{"compound": "rhombohedral La₄Pt₃", "space_group": "R-3c", "method": "r²SCAN", "magnetic moment per atom [μ_B/atom]": 0.00}
{"compound": "tetragonal ordered Sn₀.₂₅Ge₀.₅Si₀.₂₅", "space_group": "I-42d", "method": "r²SCAN", "ρ_calc [g cm⁻³]": 4.92, "E_hull (compound itself excluded from the hull) [meV atom⁻¹]": 38, "cohesive energy Ec [eV/atom]": 3.88}
{"compound": "pyroxene SrMnGe₂O₆", "method": "r2SCAN+U", "enthalpy of formation [eV/atom]": -2.32}
{"compound": "orthorhombic SrY₂Se₄", "space_group": "Pnma", "method": "r2SCAN+rVV10", "mean atomic volume [Å³/atom]": 27.5}
{"compound": "orthorhombic InAlGeS", "space_group": "I2₁2₁2₁", "method": "r²SCAN", "mean atomic volume [Å³/atom]": 24.8}
{"compound": "tetragonal SrMg₈Ga₄", "space_group": "I4/mmm", "system": "Niᵢ", "method": "r²SCAN", "remark": "with the framework broken", "interstitial nickel binding energy [eV]": -0.18}
{"compound": "monoclinic Ti₃O₅", "space_group": "C2/m", "measured": "formation enthalpy -584 kcal/mol (298 K)", "method": "r²SCAN", "enthalpy of formation [eV/atom]": -3.23}
{"compound": "orthorhombic PdPt₄", "space_group": "Immm", "method": "r²SCAN", "mean atomic volume [Å³/atom]": 15.2}
{"compound": "monoclinic Mg₃₂Rh₃₁PbSi₃₂", "space_group": "Cm", "method": "r²SCAN", "magnetic moment per atom [μ_B/atom]": 0.00}
{"compound": "triclinic MgV₄O₁₀", "space_group": "P-1", "method": "r2SCAN+U", "theoretical E_gap [eV]": 1.14}
{"compound": "rhombohedral SrAuAl₄Ge₂", "space_group": "R-3m", "method": "r²SCAN", "magnetic moment per atom [μ_B/atom]": 0.00}
{"compound": "Lu2HgO4", "space_group": "Fd-3m", "method": "HSE", "theoretical direct band gap [eV]": 2.50, "theoretical Eg^SOC [eV]": 2.43}
{"compound": "tetragonal Mg₂SnO₄", "space_group": "P4₁22", "method": "r²SCAN", "incompressibility [GPa]": 147}
{"compound": "trigonal Ag₈Al₇TaO₁₆", "space_group": "P-3m1", "method": "r²SCAN", "ρ_calc [g cm⁻³]": 6.62, "E_hull (compound itself excluded from the hull) [meV atom⁻¹]": 158, "cohesive energy Ec [eV/atom]": 5.25, "density of states at the Fermi energy [per eV per atom]": 0.16}
{"compound": "orthorhombic Na₂Au₃Ga₅", "space_group": "Cmc2₁", "method": "r²SCAN", "magnetic moment per atom [μ_B/atom]": 0.00}
{"compound": "Cu2BeSiTe4", "space_group": "I-42m", "method": "HSE", "theoretical direct band gap [eV]": 1.06}